Simulation summary

When the (311) surface of Li2Pd2H3 [Cmmm] is calculated with r2SCAN meta-GGA, the work function is 4.05 eV.
We ran r2SCAN meta-GGA on Rb2K4O(001) surface [#139] and found that its work function is 2.03 eV.
We ran r2SCAN meta-GGA on In8SnO8(210) surface [#225] and found that its work function is 4.45 eV.
When Cu2MnGe(112) surface [#139] is calculated with r2SCAN meta-GGA, the work function is 4.59 eV.
When MgHg2(102) surface [#129] is calculated with r2SCAN meta-GGA, the work function is 3.84 eV.
We ran r2SCAN meta-GGA on Fe3Cu(210) surface [#225] and found that its work function is 4.25 eV.
When the (041) surface of ErWB4 [Pbam] is calculated with r2SCAN meta-GGA, the work function is 4.18 eV.
We ran r2SCAN meta-GGA on Ti2Be3Ge(10-10) surface [#194] and found that its work function is 3.90 eV.
We ran r²SCAN+rVV10 on BaTaO3(100) surface [#221] and found that its work function is 2.03 eV.
We ran r2SCAN meta-GGA on the (01-12) surface of Nb3Mo4 [R-3m] and found that its work function is 3.59 eV.
When ZrAu3(101) surface [#59] is calculated with r²SCAN+rVV10, the work function is 4.98 eV.
When the (110) surface of ScCuSn [F-43m] is calculated with r2SCAN meta-GGA, the work function is 4.11 eV.
When the (100) surface of Mo2Tc [I4/mmm] is calculated with r²SCAN+rVV10, the work function is 4.06 eV.
We ran r2SCAN meta-GGA on Ca2YC6(112) surface [#12] and found that its work function is 2.78 eV.
We ran r2SCAN meta-GGA on GaHf4Ge3Te4(001) surface [#111] and found that its work function is 4.73 eV.
We ran r2SCAN meta-GGA on K4In4Ge19(100) surface [#218] and found that its work function is 3.68 eV.
When PtGeO4(010) surface [#65] is calculated with r2SCAN meta-GGA, the work function is 6.69 eV.
We ran r2SCAN meta-GGA on TiVC2(010) surface [#59] and found that its work function is 4.09 eV.
When the (10-11) surface of ScAs (scandium monoarsenide) [#194] is calculated with r2SCAN meta-GGA, the work function is 3.19 eV.
When Li2Nb3O6(0001) surface [#193] is calculated with DFT (PBEsol), the work function is 2.55 eV.
We ran r2SCAN meta-GGA on CaNiC(001) surface [#131] and found that its work function is 1.54 eV.
We ran r²SCAN+rVV10 on Pd2Pt(13-1) surface [#12] and found that its work function is 5.46 eV.
We ran r2SCAN meta-GGA on Pd5AgHg2(001) surface [#123] and found that its work function is 4.45 eV.
When Ta2VRe2(107) surface [#139] is calculated with r2SCAN meta-GGA, the work function is 4.53 eV.
We ran r2SCAN meta-GGA on the (11-22) surface of ScTi2Ru3 [P-3m1] and found that its work function is 3.68 eV.
We ran r2SCAN meta-GGA on the (001) surface of Lu3SiSe2 [Immm] and found that its work function is 2.98 eV.
We ran r2SCAN meta-GGA on the (21-31) surface of LaSi2 (lanthanum disilicide) [#191] and found that its work function is 3.58 eV.
We ran r2SCAN meta-GGA on the (213) surface of TaPdPt2 [I4/mmm] and found that its work function is 4.86 eV.
We ran r2SCAN meta-GGA on Fe2Rh(101) surface [#139] and found that its work function is 4.11 eV.
When PtBe2(101) surface [#139] is calculated with r2SCAN meta-GGA, the work function is 4.45 eV.
When the (100) surface of Cu3GeS4 [P-43m] is calculated with r²SCAN+rVV10, the work function is 5.65 eV.
We ran r²SCAN+rVV10 on the (2-1-16) surface of Sr6Ca2YO9 [R-3] and found that its work function is 2.99 eV.